DFT results

Q: What does LDA give for the (001) surface of orthorhombic ordered W0.5Mo0.5 (space group #74) (8.9 Å thick film) (remark: doubtful: it includes the strain energy of another functional's geometry)?
A: The surface energy is 3.43 J m⁻².

Q: What does PBE+D3(BJ) give for the (010) surface of orthorhombic ordered Ga0.5Al0.5Sb (space group #26) (22.7 Å thick film) (remark: doubtful: it includes the strain energy of another functional's geometry)?
A: The surface energy is 0.68 J m⁻².

Q: What does PBE give for the (100) surface of monoclinic TiIrSi2 (space group #11) (9.2 Å thick film) (remark: doubtful: it includes the strain energy of another functional's geometry)?
A: The surface energy is 0.99 J m⁻².

Q: What does PBE give for the (001) surface of Pt (space group Fm-3m) (21.8 Å film)?
A: The surface energy is 1.86 J m⁻².
In experiments on Pt (Fm-3m), the mean surface energy is 2.28 J/m² (polycrystal).

Q: What does SevenNet-0 (machine-learned potential) give for the (10-10) surface of trigonal Sc2InN3 (space group #164) (5.6 Å thick film)?
A: The surface energy is 2.13 J m⁻².

Task: estimate the RPBE result for the (001) surface of pseudobrookite-type magnesium dititanate (5.1 Å thick film) (remark: doubtful: it includes the strain energy of another functional's geometry).
Answer: surface energy 0.98 J m⁻²

Task: estimate the PBEsol result for the (001) surface of rock salt strontium sulfide (11.8 Å thick film) (remark: doubtful: it includes the strain energy of another functional's geometry).
Answer: surface energy 0.43 J m⁻²

Task: estimate the PBEsol result for the (100) surface of monoclinic aluminum tantalate (space group #12) (17.4 Å thick film).
Answer: surface energy 1.57 J m⁻²